DFT results

PBEsol+DMFT run on Ti4MnPd3 (P4/mmm) finished: largest persistent d-electron local moment in the paramagnet = 0.405 μB, max. instantaneous d moment = 1.823 μB, QP mass enhancement = 1.295
r2SCAN+rVV10 run on Ni₂BiSbO₈ (Imm2, orthorhombic) finished: density of electronic states g(E) within roughly 0.4 eV on either side of the Fermi level = 0.110 states/eV per atom, spin polarisation of the electronic states near the Fermi level = 94.62 %, maximum atom-resolved spin moment = 1.052 μB
revM06 run on K₄CdCl₆ (R3̄c, rhombohedral) finished: calculated minimum vertical band gap = 7.074 eV
r²SCAN run on Ta₄TiNbFe₂ (P4/mmm, tetragonal) finished: mean atomic volume = 16.0 Å³/atom
GGA-PBEsol run on Rb3CrH6 (Fm-3m) finished: theoretical density = 3.138 g/cm3, ⟨dNN⟩ = 2.097 Å, lattice parameter along the a axis = 8.731 Å, average Cr-site bond length (6 nearest neighbors) = 1.728 Å
GGA-PBEsol run on MgCu2I4 (I-42m) finished: average electron effective mass = 0.21 m0
PET-OMat-S (machine-learned potential) run on AgCu (P4/mmm, tetragonal), -0.75% uniaxial strain along [110] finished: mean atomic volume = 14.8 Å³/atom
rigid-ion Morse (force field) run on LiScO2 (R-3m) finished: mean atomic volume = 12.9 Å³/atom